Crystal, Symmetry, System, Functional, Remark, Result
YAlSi2 (yttrium aluminum silicide), "P-3m1, No. 164", (10-12) facet, "PET-MAD (on structures that it relaxed, not DFT)", -, "dissociative adsorption barrier of gas-phase H2 (MLIP, on MLIP-relaxed structures) 0.32 eV; activation energy for H2* dissociation (ML potential energies and geometries) 0.53 eV"
LaAlSi2 (lanthanum aluminum silicide), "P-3m1, No. 164", (0001) facet, "PET-MAD (on structures that it relaxed, not DFT)", -, "dissociative adsorption barrier of gas-phase H2 (MLIP, on MLIP-relaxed structures) 0.67 eV; activation energy for H2* dissociation (ML potential energies and geometries) 0.74 eV"
HfZrGe2 (hafnium zirconium germanide), "Pmn21, No. 31", (120) facet, "PET-MAD, on structures that it relaxed and DFT didn't", "on (120), nearest to Hf", "dissociative adsorption barrier of gas-phase H2 (MLIP, on MLIP-relaxed structures) 0.22 eV; activation energy for H2* dissociation (ML potential energies and geometries) 0.64 eV; MLIP transition-state energy for H2 dissociation on MLIP-relaxed structures 0.22 eV; dissociative adsorption energy of H2 with fragments on neighboring sites, relaxed and evaluated with a machine-learned potential -0.15 eV"